Simulation summary

r²SCAN+rVV10 run on free-standing HfO2 slab (parent phase: polar orthorhombic Pca21, orientation: (010), cation layers: 4), bare slab, polar direction along c (remark: not checked against measurements; it may have no barrier to the lower form; only metastable; the k-mesh can miss a band edge) finished: E_vac − E_CBM(bulk) averaged over both faces = 2.84 eV
one-shot HSE06 on r²SCAN+rVV10 orbitals and geometries run on a free-standing (010) film of 6 cation layers cut from monoclinic (P21/c) ZrO2, with 2 H2O taken up on each face per 27 Å² cell (remark: not checked against measurements; sensitive to the arrangement of H; the k-mesh can miss a band edge) finished: bulk-based electron affinity of the surface with the higher vacuum level = 1.48 eV, electron affinity χ of the lower-E_vac face, referenced to the bulk conduction band minimum = 0.93 eV
HSE06 on r²SCAN+rVV10 geometries run on free-standing Hf0.5Zr0.5O2 slab (parent phase: polar orthorhombic Pca21, orientation: (100), cation layers: 6), c is the polar axis, cation planes alternate between Hf and Zr, top and bottom surfaces each carry 2 excess O as peroxide per cell (26 Å²) (remark: not checked against measurements; the k-mesh can miss a band edge) finished: electron affinity from the bulk CBM at the positive polar surface = 4.22 eV, E_vac − E_CBM(bulk) at the negative polar face = 4.38 eV